r2SCAN gives an O atom (bonded to 1 In, 1 Ga and 1 Zn; 3.75 Å from the defect) at interstitial H (charge +1; as a hydroxyl; nearest metals Zn at 2.3 Å, In at 2.4 Å, Ga at 2.6 Å, In at 2.6 Å and Ga at 2.8 Å) in amorphous oxide with a metal composition of In:Ga:Zn = 1:2:1 (remark: not checked against measurements; a learned potential made the glass; without the cell's charged background, about 0.2 eV higher per unit of positive charge; with the core hole its sign may differ) an initial-state O 1s binding-energy shift (relative to its element's mean in the defect-free film) of -0.38 eV and an initial-state O 1s binding-energy shift (relative to the same atom without the defect) of 0.22 eV. HSE06 on r2SCAN geometries gives Nb substituting for Si at an undissociated screw dislocation in elemental silicon [Fd-3m] (Burgers vector 1/2⟨110⟩, line along ⟨110⟩, core structure: glide set, reconstructed with a double period, one defect per 15.4 Å of line) (remark: the same calculation in r2SCAN missed its lab check) a binding energy to the dislocation (positive if they attract, charge 0) of 1.76 eV.